AlGa3N3As (space group P3m1), carbon at the nitrogen position (CN) (site 3 of 3), site fraction 1/12 by DFT (PBEsol) (remark: doubtful) → density of electronic states g(E) within roughly 0.4 eV on either side of the Fermi level 0.087 states/eV per atom
Al4Ba (space group I4/mmm), silicon at the aluminum position (SiAl) (4-fold site), with 5% silicon by r²SCAN+rVV10 → density of electronic states g(E) within roughly 0.4 eV on either side of the Fermi level 0.258 states/eV per atom
Cd2SSe (space group R-3m) by vdW-DF2 → density of electronic states g(E) within roughly 0.4 eV on either side of the Fermi level 0.124 states/eV per atom
corundum-type Ti2O3 (space group R-3c), tin at the titanium position (SnTi), with 25% tin by GFN1-xTB (tight binding) → density of electronic states g(E) within roughly 0.4 eV on either side of the Fermi level 0.898 states/eV per atom
Co2CuS4 (space group Fd-3m), silicon at the cobalt position (SiCo), with 25% silicon by WC → density of electronic states g(E) within roughly 0.4 eV on either side of the Fermi level 0.489 states/eV per atom
α-Ti (space group P63/mmc), Sc substituting for Ti, 1 in 36 by optB88-vdW → density of electronic states g(E) within roughly 0.4 eV on either side of the Fermi level 1.274 states/eV per atom
TaSnSe4 (space group P-3m1), neutral F interstitial, 24-atom cell by r²SCAN+D3(BJ) → density of electronic states g(E) within roughly 0.4 eV on either side of the Fermi level 0.275 states/eV per atom
HfZrSe2Te2 (space group P3m1) by DFT-LDA → density of electronic states g(E) within roughly 0.4 eV on either side of the Fermi level 0.253 states/eV per atom
C54 TiSi2 (space group Fddd), tin at the silicon position (SnSi), 6.25% Sn doping, -3% biaxial strain in the (010) plane by DFT (PBE) → density of electronic states g(E) within roughly 0.4 eV on either side of the Fermi level 0.352 states/eV per atom
Ag (space group C2/m), platinum on a lattice site (PtAg), with 12.5% platinum by LDA (VWN) → density of electronic states g(E) within roughly 0.4 eV on either side of the Fermi level 0.266 states/eV per atom
Hg7GaSr8 (space group Cmmm), middle pair by r2SCAN meta-GGA → density of electronic states g(E) within roughly 0.4 eV on either side of the Fermi level 0.633 states/eV per atom, pair binding energy (negative = bound) -0.015 eV
Fe2KAs2 (space group I4/mmm) by DFT (PBEsol) → density of electronic states g(E) within roughly 0.4 eV on either side of the Fermi level 0.770 states/eV per atom, spin polarization around the Fermi energy -54.04 %, maximum site-projected spin moment 0.811 Bohr magnetons
Ge2SiC (space group P-4m2), antimony at the germanium position (SbGe), site fraction 1/16 by r2SCAN meta-GGA → density of electronic states g(E) within roughly 0.4 eV on either side of the Fermi level 0.114 states/eV per atom
hexagonal MoP, selenium at the phosphorus position (SeP), 25% Se doping, -0.8% biaxial strain in the (0001) plane by rSCAN (remark: doubtful: the average over energy may be far from the value at the Fermi level itself, and can even change the other way) → density of electronic states g(E) within roughly 0.4 eV on either side of the Fermi level 0.363 states/eV per atom
Zr4HfC2N3 (space group Cm), neutral nitrogen vacancy defect (VN) (site 3 of 3), 30 atoms per supercell by r2SCAN meta-GGA → density of electronic states g(E) within roughly 0.4 eV on either side of the Fermi level 0.244 states/eV per atom
WNbS4 (space group P-6m2), scandium at the niobium position (ScNb), with 25% scandium by r2SCAN meta-GGA (remark: doubtful: the average over energy may be far from the value at the Fermi level itself, and can even change the other way) → density of electronic states g(E) within roughly 0.4 eV on either side of the Fermi level 0.231 states/eV per atom